First-principles data

| formula | system | functional | mean Si-Si anchoring bond length, pre-kick [angstrom] |
|---|---|---|---|
| Si(100)-(2×1), with one OH and one H on each dimer, and every OH on the same side of the row | recoil ejection of Si from the surface, kick along the outward normal to the Si atom, which has 4 Si-Si bonds to the surface and lies 3.26 Å below the highest atom, 1.18 nm² cell at 0 K | r²SCAN | 2.36 |